DFT results

Rh(acac)3(ads) → Rh(CH3C(O)CHC(CH2)O)(acac)2(ads) + H(ads) on acac-precovered Rh(211) (1.1 acac/nm²), 1.78 nm² cell, acac: acetylacetonate
functional: rev-vdW-DF2
remark: the barrier may be too high, as the path starts above the reactants' lowest state
transition-state C–H bond length for the bond being broken: 1.44 Å
magnitude of the TS imaginary frequency with the slab atoms held fixed: 657 cm⁻¹
Bader charge on the adsorbate in the transition state (net): -0.46 e
zero-point energy correction to the forward activation energy: -0.17 eV